Calculated properties

Within transition-state theory on ωB97M-V//r2SCAN+rVV10, the reaction O-H* + Ru(EtCp)(NC4H4) → O-Ru(EtCp)* + pyrrole (Ru(EtCp)(NC4H4) = (ethylcyclopentadienyl)(pyrrolyl)ruthenium) at a full inhibitor layer of acetic acid (bound by AcOH + OH* → C2H3O2* + H2O; 3.4 per nm²) on a-SiO2 slab with 4.1 surface OH per nm² (1.45 nm² cell, gas at 10 Pa) (remark: not checked against measurements; from a constrained structure, not a true saddle; one patch of a glass that a learned potential made; the slab has a lower form; with estimated vibrations) is found to have an Arrhenius E_a of the reaction from the adsorbed state at 250 °C of 2.57 eV, a log10(k/s⁻¹) from the adsorbed state at 250 °C of -13.0, a log10(k_−1/s⁻¹) for the reverse step at 250 °C of 0.4 and a base-10 logarithm of the reactive sticking coefficient, 250 °C of -23.7. The reaction O-H* + MoO2Cl2 → O-MoO2Cl* + HCl at a full inhibitor layer of 1,2,4-triazole (bound by triazole + OH* → C2H2N3* + H2O; 2.7 per nm²), less one molecule per cell, on amorphous Al2O3 with 7.2 OH per nm² (1.11 nm² cell, gas at 10 Pa) was studied in transition-state theory on rev-vdW-DF2//r2SCAN+rVV10 (remark: not checked against measurements; one patch of a glass that a learned potential made; the slab has a lower form; with estimated vibrations), where its Arrhenius E_a of the reaction from the adsorbed state at 400 °C equals 0.65 eV, its log10(k/s⁻¹) from the adsorbed state at 400 °C equals 8.3 and its base-10 logarithm of the reactive sticking coefficient, 400 °C equals -0.1.